According to DFT-HSE06, the lithium-nitrogen pair (Li$_{\mathrm{Mg}}$–N$_{\mathrm{O}}$) in rock-salt magnesium monoxide has a metastable (3+/2+) triple donor level above the valence band of 1.28 eV, a metastable (3+/2+) triple donor level below the conduction band of 5.26 eV, a metastable (2+/+) double donor level above the valence band of 1.59 eV, a metastable (2+/+) double donor level below the conduction band of 4.96 eV, a metastable (+/0) donor level above the valence band of 0.88 eV and a metastable (+/0) donor level below the conduction band of 5.66 eV.

According to r²SCAN with HSE06 band edges, a vanadium atom occupying a copper lattice site in ordered CuGaTe$_{0.5}$S$_{1.5}$ in No. 5 (defect formation energy minimized over growth conditions) has an E$_f$(q = +2, E$_F$ = E$_{VBM}$) of 0.19 eV, an E$_f$(q = +1, E$_F$ = E$_{VBM}$) of 0.47 eV, an E$_f$(q = 0, E$_F$ = E$_{VBM}$) of 2.16 eV, an E$_f$(q = -1, E$_F$ = E$_{VBM}$) of 3.35 eV and an E$_f$(q = -2, E$_F$ = E$_{VBM}$) of 5.70 eV.

At the DFT-r2SCAN level, a random alloy of Y3.75Lu1.25Ge3 in P63/mcm shows a formation energy per atom of -0.91 eV atom⁻¹.

According to r²SCAN+U, a (1 3 1)-oriented VCa$_5$O$_6$ surface in No. 12 (outermost layer VCa5O6, subsurface VCa5O6) has a local moment on the vanadium atoms nearest the surface of 2.22 μ_B.

According to DFT-r2SCAN, a dilute fluorine atom occupying an oxygen lattice site in orthorhombic monostrontium ruthenate (remark: with a chemical potential of -1.98 eV for the replaced atom) has an E$_{sol}$ relative to the pure solute element of -2.75 eV.

At the DFT-r2SCAN level, a (2 1 1)-oriented cubic lead(II) titanate surface in No. 221 (outermost layer a half layer of O, subsurface PbTiO) shows a directionally averaged tensile surface stress of -0.8 N/m.

At the DFT-HSE06 level, In on Hf's site next to In on Hf's site in monoclinic HfO2 in P21/c (remark: the host may rearrange around In_Hf(+1)) shows a pairing energy (Fermi level at the host's own trapped hole's level, energy cost of separating the pair) of 0.79 eV.

At the r²SCAN with HSE06 band edges level, O vacancy in CaSeO4 in I41/a (remark: further charges may be stable) shows a ZPL (e⁻ capture at q = +2) of 4.08 eV, a lattice relaxation energy for electron capture by the +2 charge state of 2.95 eV, an average phonon energy ⟨ħω⟩ for electron trapping at a defect of charge +2 of 41 meV, a lower limit on the Huang–Rhys factor for electron capture by a center of charge +2 of 71.4, a configuration-coordinate crossing-point barrier for electron capture by the +2 charge state of 0.11 eV and a luminescence peak if a centre of charge +2 captures an electron radiatively of 1.13 eV.

According to r²SCAN+U, the (100) surface of Na2VO(P2O7) in P21/c (ending in O (out of NaO) over Na (out of NaO) and OP) has a displacement of surface oxygen atoms away from the middle of the slab of 0.02 Å.

According to r²SCAN+U, a (1 0 0)-oriented V$_2$TiO$_4$ surface in No. 227 (outermost layer V$_2$O$_4$, subsurface Ti, from the bulk band edges) has an electron affinity of 2.35 eV.

According to DFT-HSE06, ZrGeTe$_4$ in No. 36 has a calculated 1L band gap of 1.27 eV.

According to DFT-r2SCAN, a (1 1 0)-oriented Zr$_5$BN$_4$ surface in No. 87 (outermost layer ZrN, subsurface ZrN and ZrB) has a directionally averaged tensile surface stress of 0.4 N/m.